MnB2 [P6/mmm] was studied in BLYP (remark: not the ground state; without LO-TO splitting), where its top zone-centre optical mode equals 781 cm^-1.

Pt4Ni2Ge3 [Amm2] was studied in DFT (PBEsol), where its maximum first-shell bond length around germanium equals 2.700 angstrom.

Within DFT (PBEsol), Sc2AlN3 [Immm] (+3% biaxial strain in the (001) plane) is found to have a reciprocal of the direction-averaged inverse hole effective mass of 0.426 m0, an energy difference ΔE with respect to the unstrained lattice of 27.39 meV atom⁻¹ and an average in-plane stress (σ_xx + σ_yy)/2 (tensile > 0) of 13.78 GPa.

B3AlP3Sb [Amm2] was studied in DFT (PBE), where its bulk elastic modulus equals 97 GPa.

Within rev-vdW-DF2, Mn2Ge2Se3Te [Pm] (-2.4% uniaxial strain along [100]) is found to have a DOS within ~0.2 eV of E_F of 0.295 states/eV per atom, a spin polarization near the Fermi level of -16.37 %, a highest spin moment of any atom of 4.251 μ_B, an energy difference ΔE with respect to the unstrained lattice of 2.591 meV atom⁻¹ and a uniaxial stress (tension positive) of -1.563 GPa.

KYF4 [R-3m] was studied in DFT (PBE), where its ΔE_f equals -3.7 eV per atom.

Within DFT (r2SCAN), W7Co [Cmmm] is found to have a cell volume per atom of 15 Å³ per atom.

LaNiSi [I41md] ((001)-plane biaxial strain: -2%) was studied in DFT (PBEsol), where its DOS within ~0.2 eV of E_F equals 0.733 states/eV per atom.

Within PET-OMat-S (machine-learned potential), Rb4PtPdC4 [P-3m1] is found to have a bulk elastic modulus of 34 GPa.

Within r²SCAN+rVV10, LiAlBr4 [P-4m2] is found to have an average electron effective mass of 0.30 m0.

Within BLYP, Al5P4As [R3m] is found to have a reciprocal of the direction-averaged inverse hole effective mass of 0.383 m0.

Pb2SeTe [Pm] (+3% biaxial strain in the (010) plane) was studied in MS2, where its reciprocal of the direction-averaged inverse hole effective mass equals 0.237 m0 and its average in-plane stress (σ_xx + σ_yy)/2 (tensile > 0) equals 1.921 GPa.